DFT results

Task: estimate the DFT-PBEsol result for Hf6CoS2 in P-62m (remark: without LO-TO splitting).
Answer: highest zone-center phonon frequency 262 cm-1

Task: estimate the r2SCAN+D3(BJ)-ATM result for orthorhombic MoB ([010] axis strained uniaxially by +0.8%) (remark: doubtful: the k-mesh, or the interpolation on it, may be too coarse).
Answer: density of states within about 0.2 eV of the Fermi level 0.433 states/eV per atom and mean Fermi velocity 5.973 10⁵ m/s